Simulation summary

Crystal & System & Functional & Greatest force pulling the Ge back [eV/Å] & Rise of the Ge at the greatest force [Å] & Angle of its flight from the normal (as the Ge comes clear) [degrees] & Kinetic energy of its lateral motion (as the Ge comes clear) [eV] & Kinetic energy of the slab (as the Ge comes clear) [eV] & Largest displacement in the slab (as the Ge comes clear) [Å] \\
\hline
bare Si0.5Ge0.5(100), with buckled dimers (p(2×2)) & recoil ejection of Ge from the surface, kick along the outward normal to the Ge atom, which has 3 Ge-Ge and 1 Ge-Si bonds to the surface and lies 1.50 Å below the highest atom, 1.22 nm² cell at 0 K, one trajectory after a recoil of 9.73 eV & r2SCAN molecular dynamics & 3.23 & 0.78 & 31 & 0.27 & 1.12 & 1.29 \\